Calculations on LiVF3 (space group R-3) with HSE06 yield a net magnetic moment μ of 0.00 Bohr magnetons per atom.

With r2SCAN+rVV10, we obtain for LiF·2H2O (space group P42/m) a net magnetic moment μ of 0.00 Bohr magnetons per atom.